ordered AlSb₀.₅As₀.₅ (P4̄m2), bromine-on-arsenic substitution, an ordered alloy / r²SCAN+rVV10 with HSE06 band edges (remark: a further charge may be stable) / highest stable charge: 2 e / lowest stable charge: 0.00 e
Mo (Im-3m), silver atoms randomly occupying molybdenum lattice sites, defect-to-lattice-site ratio 6.0:100 / PBEsol / typical distance from Ag to the nearest Ag: 3.16 Å / typical distance from Ag to the nearest Mo: 2.75 Å / typical distance from Mo to the nearest Mo: 2.66 Å